DFT results

* orthorhombic Hf2ZrCu4Si4 [Immm]: r²SCAN orbital-resolved DOS at EF for Hf 5d (eV⁻¹ per Hf atom) 0.95, orbital-resolved DOS at EF for Zr 4d (eV⁻¹ per Zr atom) 1.05, orbital-resolved DOS at EF for Cu 3d (eV⁻¹ per Cu atom) 0.096, orbital-resolved DOS at EF for Si 3p (eV⁻¹ per Si atom) 0.13
* hexagonal Sc6VBi2 [P-62m]: r²SCAN orbital-resolved DOS at EF for Sc 3d (eV⁻¹ per Sc atom) 0.70, orbital-resolved DOS at EF for V 3d (eV⁻¹ per V atom) 0.59, orbital-resolved DOS at EF for Bi 6s (eV⁻¹ per Bi atom) 0.006, orbital-resolved DOS at EF for Bi 6p (eV⁻¹ per Bi atom) 0.057
* MgPtAuIn [F-43m]: r²SCAN orbital-resolved DOS at EF for Pt 5d (eV⁻¹ per Pt atom) 0.24, orbital-resolved DOS at EF for Au 5d (eV⁻¹ per Au atom) 0.067, orbital-resolved DOS at EF for In 5s (eV⁻¹ per In atom) 0.10, orbital-resolved DOS at EF for In 5p (eV⁻¹ per In atom) 0.39
* hexagonal V4C3As [P6_3/mmc]: r²SCAN orbital-resolved DOS at EF for V 3d (eV⁻¹ per V atom) 0.99, orbital-resolved DOS at EF for C 2p (eV⁻¹ per C atom) 0.11, orbital-resolved DOS at EF for As 4s (eV⁻¹ per As atom) 0.039, orbital-resolved DOS at EF for As 4p (eV⁻¹ per As atom) 0.24
* rhombohedral La4Rh3 [R-3m]: r²SCAN orbital-resolved DOS at EF for La 5d (eV⁻¹ per La atom) 0.37, orbital-resolved DOS at EF for La 4f (eV⁻¹ per La atom) 0.041, orbital-resolved DOS at EF for Rh 4d (eV⁻¹ per Rh atom) 0.16
* tetragonal CaY2Zn3 [P4/mmm]: r²SCAN orbital-resolved DOS at EF for Ca 3d (eV⁻¹ per Ca atom) 0.55, orbital-resolved DOS at EF for Y 4d (eV⁻¹ per Y atom) 1.15, orbital-resolved DOS at EF for Zn 3d (eV⁻¹ per Zn atom) 0.013
* Ag2CrF6 [P-1]: r²SCAN+U orbital-resolved DOS at EF for Ag 4d (eV⁻¹ per Ag atom) 0.17, orbital-resolved DOS at EF for Cr 3d (eV⁻¹ per Cr atom) 0.21, orbital-resolved DOS at EF for F 2p (eV⁻¹ per F atom) 0.030
* tetragonal Ti4Nb3In [P4/mmm]: r²SCAN orbital-resolved DOS at EF for Ti 3d (eV⁻¹ per Ti atom) 0.97, orbital-resolved DOS at EF for Nb 4d (eV⁻¹ per Nb atom) 1.01, orbital-resolved DOS at EF for In 5s (eV⁻¹ per In atom) 0.038, orbital-resolved DOS at EF for In 5p (eV⁻¹ per In atom) 0.29
* monoclinic Sr2CaNbO6 [P2_1/c]: r²SCAN orbital-resolved DOS at EF for Sr 4d (eV⁻¹ per Sr atom) 0.044, orbital-resolved DOS at EF for Ca 3d (eV⁻¹ per Ca atom) 0.031, orbital-resolved DOS at EF for Nb 4d (eV⁻¹ per Nb atom) 0.013, orbital-resolved DOS at EF for O 2p (eV⁻¹ per O atom) 0.60
* orthorhombic Sc5HfPt6 [Immm]: r²SCAN orbital-resolved DOS at EF for Sc 3d (eV⁻¹ per Sc atom) 0.65, orbital-resolved DOS at EF for Hf 5d (eV⁻¹ per Hf atom) 0.68, orbital-resolved DOS at EF for Pt 5d (eV⁻¹ per Pt atom) 0.28
* tetragonal RhZn2In [I-4m2]: r²SCAN orbital-resolved DOS at EF for Rh 4d (eV⁻¹ per Rh atom) 0.50, orbital-resolved DOS at EF for Zn 3d (eV⁻¹ per Zn atom) 0.009, orbital-resolved DOS at EF for In 5s (eV⁻¹ per In atom) 0.041, orbital-resolved DOS at EF for In 5p (eV⁻¹ per In atom) 0.33
* tetragonal YSc2Ru2 [P4/mbm]: r²SCAN orbital-resolved DOS at EF for Y 4d (eV⁻¹ per Y atom) 0.46, orbital-resolved DOS at EF for Sc 3d (eV⁻¹ per Sc atom) 0.29, orbital-resolved DOS at EF for Ru 4d (eV⁻¹ per Ru atom) 0.30
* hexagonal Zr7Ru3 [P6_3mc]: r²SCAN orbital-resolved DOS at EF for Zr 4d (eV⁻¹ per Zr atom) 1.02, orbital-resolved DOS at EF for Ru 4d (eV⁻¹ per Ru atom) 0.38
* rhombohedral Y8Sb3PTe4 [R-3m]: r²SCAN+rVV10 orbital-resolved DOS at EF for Y 4d (eV⁻¹ per Y atom) 0.73, orbital-resolved DOS at EF for Sb 5s (eV⁻¹ per Sb atom) 0.004, orbital-resolved DOS at EF for Sb 5p (eV⁻¹ per Sb atom) 0.090, orbital-resolved DOS at EF for P 3p (eV⁻¹ per P atom) 0.053, orbital-resolved DOS at EF for Te 5s (eV⁻¹ per Te atom) 0.005, orbital-resolved DOS at EF for Te 5p (eV⁻¹ per Te atom) 0.093
* tetragonal Sc3RhAl2 [P4/mmm]: r²SCAN orbital-resolved DOS at EF for Sc 3d (eV⁻¹ per Sc atom) 0.44, orbital-resolved DOS at EF for Rh 4d (eV⁻¹ per Rh atom) 0.57, orbital-resolved DOS at EF for Al 3p (eV⁻¹ per Al atom) 0.15
* TiPd5Al2 [I4/mmm]: r²SCAN orbital-resolved DOS at EF for Ti 3d (eV⁻¹ per Ti atom) 0.84, orbital-resolved DOS at EF for Pd 4d (eV⁻¹ per Pd atom) 0.18, orbital-resolved DOS at EF for Al 3p (eV⁻¹ per Al atom) 0.34
* orthorhombic Cs2Au2VTe4 [C222]: r²SCAN+rVV10 orbital-resolved DOS at EF for Au 5d (eV⁻¹ per Au atom) 0.094, orbital-resolved DOS at EF for V 3d (eV⁻¹ per V atom) 1.52, orbital-resolved DOS at EF for Te 5s (eV⁻¹ per Te atom) 0.004, orbital-resolved DOS at EF for Te 5p (eV⁻¹ per Te atom) 0.22
* orthorhombic In3Ga8 [Immm]: r²SCAN orbital-resolved DOS at EF for In 5s (eV⁻¹ per In atom) 0.18, orbital-resolved DOS at EF for In 5p (eV⁻¹ per In atom) 0.25, orbital-resolved DOS at EF for Ga 4s (eV⁻¹ per Ga atom) 0.063, orbital-resolved DOS at EF for Ga 4p (eV⁻¹ per Ga atom) 0.25
* tetragonal Sr2Au4Ge3Si [P-4m2]: r²SCAN orbital-resolved DOS at EF for Sr 4d (eV⁻¹ per Sr atom) 0.31, orbital-resolved DOS at EF for Au 5d (eV⁻¹ per Au atom) 0.12, orbital-resolved DOS at EF for Ge 4s (eV⁻¹ per Ge atom) 0.065, orbital-resolved DOS at EF for Ge 4p (eV⁻¹ per Ge atom) 0.47, orbital-resolved DOS at EF for Si 3p (eV⁻¹ per Si atom) 0.43
* BaCoGa2 [Cmcm]: r²SCAN orbital-resolved DOS at EF for Ba 5d (eV⁻¹ per Ba atom) 0.41, orbital-resolved DOS at EF for Co 3d (eV⁻¹ per Co atom) 0.64, orbital-resolved DOS at EF for Ga 4s (eV⁻¹ per Ga atom) 0.021, orbital-resolved DOS at EF for Ga 4p (eV⁻¹ per Ga atom) 0.31
* rhombohedral Sc2Zr4Ti [R3m]: r²SCAN orbital-resolved DOS at EF for Sc 3d (eV⁻¹ per Sc atom) 0.99, orbital-resolved DOS at EF for Zr 4d (eV⁻¹ per Zr atom) 0.90, orbital-resolved DOS at EF for Ti 3d (eV⁻¹ per Ti atom) 0.71
* orthorhombic V3ZnC [Cmcm]: r²SCAN orbital-resolved DOS at EF for V 3d (eV⁻¹ per V atom) 0.96, orbital-resolved DOS at EF for Zn 3d (eV⁻¹ per Zn atom) 0.024, orbital-resolved DOS at EF for C 2p (eV⁻¹ per C atom) 0.036
* tetragonal MgNb5O8 [P4/m]: r²SCAN orbital-resolved DOS at EF for Nb 4d (eV⁻¹ per Nb atom) 0.28, orbital-resolved DOS at EF for O 2p (eV⁻¹ per O atom) 0.035
* monoclinic Ba6Pt2CuBr3 [C2/m]: r²SCAN+rVV10 orbital-resolved DOS at EF for Ba 5d (eV⁻¹ per Ba atom) 0.95, orbital-resolved DOS at EF for Pt 5d (eV⁻¹ per Pt atom) 0.053, orbital-resolved DOS at EF for Cu 3d (eV⁻¹ per Cu atom) 0.020, orbital-resolved DOS at EF for Br 4p (eV⁻¹ per Br atom) 0.084